Calculated properties

| crystal | symmetry | theory | result | experimental value |
|---|---|---|---|---|
| NaYbF3 | Pm-3m, #221 | r²SCAN | volume 15.8 Å3/atom | - |
| SnO2 | C2/m, #12 | evGW0@PBEsol | computed minimum vertical band gap 3.217 eV | SnO2 (P42/mnm): band gap = 3.6 eV (bulk) |